Simulation summary

[DD-r2SCANH] Mg2 O4 Ti1 in Imma: minimum direct energy gap less the fundamental gap with the dielectric-dependent hybrid DD-r²SCANH = 0.01 eV
[DD-r2SCANH with spin-orbit coupling] Br6 Li1 Rb2 Rh1 in P3̄m1: minimum direct energy gap less the fundamental gap with the dielectric-dependent hybrid DD-r²SCANH = 0.06 eV
[DD-r2SCANH with spin-orbit coupling] Al1 O6 Sb1 Sr2 in I4/m: minimum direct energy gap less the fundamental gap with the dielectric-dependent hybrid DD-r²SCANH = 0.00 eV
[DD-r2SCANH with spin-orbit coupling] Cs1 Li1 Mo1 O4 in R3: minimum direct energy gap less the fundamental gap with the dielectric-dependent hybrid DD-r²SCANH = 0.07 eV